second intermediate along the pathway by which H3PO4 breaks the Ta–O bond of TaO(OH)2-OTaO(OH)2 (a cluster representing Ta2O5) in water, 1 further explicit water, etchant at 1 mol/L, a path on which the metal first binds the new group; at this point: with the bond whole and a new group other than water on the metal; B3LYP-D4/C-PCM; Ta-O distance (bond to the leaving group): 2.042 Å
TS1 structure on the aqueous-phase pathway for Ta–O scission of TaO(OH)2-OTaO(OH)2 (a molecular model of Ta2O5) by the HF2⁻ anion, no further explicit waters, etchant at 1 mol/L, a path on which the metal first binds the new group; at this point: Ta-F forms and H transfer; B3LYP-D4/C-PCM; Ta-O distance (bond to the leaving group): 1.924 Å; magnitude of the imaginary frequency: 87 cm-1; Ta-F distance (forming bond): 3.118 Å; angle between the forming bond and the bond to the leaving group: 83 degrees